Simulation summary

| Crystal | System | Theory | Remark | Lower limit of log10 of the uptake-rate ratio Ru(0001)/AlN at 150 °C | Lower limit of log10 of the uptake-rate ratio Ru(0001)/AlN at 250 °C | Lower limit of log10 of the uptake-rate ratio Ru(0001)/AlN at 350 °C | Upper limit of the common logarithm of the uptake rate on Ru(0001) divided by that on AlN, 150 °C | Upper limit of the common logarithm of the uptake rate on Ru(0001) divided by that on AlN, 250 °C | Upper limit of the common logarithm of the uptake rate on Ru(0001) divided by that on AlN, 350 °C |
|---|---|---|---|---|---|---|---|---|---|
| bare Ru(0001) compared with AlN(0001) (0.75 ML NH$_{2}$ and 0.25 ML NH$_{3}$ on the top-layer Al sites) | initial uptake of (1,3-cyclohexadiene)(p-cymene)ruthenium with no inhibitor, precursor pressure of 10 Pa | transition-state theory on r2SCAN+rVV10 (no better than guessing on published processes) | this method missed its lab check on sticking probabilities; first steps on ideal surfaces, not a film's selectivity; the limits are for a further step that takes 1 s or no time; this approach missed its lab check on selectivity; uptake on AlN is rough; uptake on Ru(0001) may be too high | 21.8 | 18.8 | 16.7 | 25.8 | 24.6 | 23.3 |